When the reaction O-SiHCl2* + H2O2 → O-SiCl2(OH)* + H2O (oxidant's insertion; following O-H* + SiHCl3 → O-SiHCl2* + HCl; the grafted Si is bonded to one O of the surface) on α-cristobalite SiO2(101) with 4.9 single silanols per nm² (1.63 nm² cell) is calculated with r²SCAN+rVV10, the new Si-O bond length in the product is 1.62 angstrom and the new H-O bond length in the product is 0.98 angstrom.